rhombohedral AlYO3 (#167), nitrogen atom occupying an oxygen lattice site, 16.7% N substitution by r2SCAN -> net spin moment of the cell 1 μB
stishovite (SiO2) (P42/mnm), N substituting for O, 25% N by PBE -> net spin moment of the cell 0.995 μB
orthorhombic Zr3HfO8 (#25), neutral zirconium vacancy defect (site 2 of 2), 24-atom supercell by PBE (remark: doubtful: the moment doesn't fit the electron count, so bands are partly filled on this k-mesh) -> net spin moment of the cell 3.028 μB, largest spin moment on one atom 0.543 μB
In4P3As (Amm2), neutral In-on-P antisite (site 2 of 2), 32-atom cell by PBEsol (remark: doubtful) -> net spin moment of the cell 0.461 μB, largest spin moment on one atom 0.056 μB
corundum-type Ga2O3, cadmium atom occupying a gallium lattice site, 25% Cd substitution by LDA -> net spin moment of the cell 1 μB, largest spin moment on one atom 0.205 μB
defect chalcopyrite HgGa2Se4 (I-4), Ti substituting for Ga (site 1 of 2), 25% Ti by PBE -> net spin moment of the cell 0.958 μB, largest spin moment on one atom 0.602 μB
YScAl4N6 (Cm), C substituting for N (next to 2 Al), 5.56% C by LDA -> net spin moment of the cell 1 μB, largest spin moment on one atom 0.369 μB
monoclinic GeSiN2O (#8), neutral germanium vacancy defect, -2.25% biaxial epitaxial strain on (100) (ordered-phase indexing), 30-atom simulation cell by PBEsol -> net spin moment of the cell 3.999 μB
2H-MoSe2, antimony atom occupying a molybdenum lattice site, doped at 1 in 8, biaxially strained by +3% in the (0001) plane by PBE+D3(BJ) -> net spin moment of the cell 0.987 μB, largest spin moment on one atom 0.236 μB
monoclinic SnGeO4 (#13), neutral germanium vacancy defect, 24-atom supercell by PBEsol -> net spin moment of the cell 4 μB, largest spin moment on one atom 0.606 μB
Mg2MnSe3 (C2/m), Sb substituting for Se (site 2 of 2), 1 in 18 by RPBE (remark: doubtful) -> net spin moment of the cell 0.002 μB, largest spin moment on one atom 4.344 μB
tetragonal GeSi5N8 (#82), neutral nitrogen vacancy defect (next to 3 Si), 28-atom supercell by LDA (remark: doubtful) -> net spin moment of the cell 0.435 μB, largest spin moment on one atom 0.140 μB
ZrSi5N8 (I-4), V substituting for Si (site 1 of 2), 1 in 10 by PBE (remark: doubtful) -> net spin moment of the cell 0.999 μB
hexagonal Ge3Si3N8 (#174), neutral germanium vacancy defect, 28-atom supercell by LDA (remark: doubtful: the moment doesn't fit the electron count, so bands are partly filled on this k-mesh) -> net spin moment of the cell 3.781 μB, largest spin moment on one atom 0.571 μB
cubic OsCaSrH6 (#216), cobalt atom occupying an osmium lattice site, 1 out of 4 by PBEsol (remark: doubtful: the moment doesn't fit the electron count, so bands are partly filled on this k-mesh) -> net spin moment of the cell 0.852 μB, largest spin moment on one atom 0.381 μB
SrAu2O4 (I41/a), Sc substituting for Sr, 1 in 4 by RPBE (remark: doubtful) -> net spin moment of the cell 0.001 μB, largest spin moment on one atom 0.000 μB